Crystal	Symmetry	System	Method	Transverse speed of sound in a polycrystal [km/s]	Elastic Debye temperature [K]	lab value
Gd4BiSbN4	P4/mmm	-	DFT (PBEsol)	1.497	182.3	-
Cd3Al2P4	C2/c	-	DFT (r2SCAN)	2.570	303.6	-
MgGeO₃ (magnesium metagermanate)	R3, no. 146	R3 order with 88% unlike pairs	SevenNet-0 (machine-learned potential)	4.256	657.0	MgGeO3 (ilmenite structure, R-3): transverse speed of sound 4.21 km/s (polycrystal)
Al₄GaN₅ (aluminum gallium nitride)	I4̄, no. 82	-	DFT (PBEsol)	5.490	825.1	-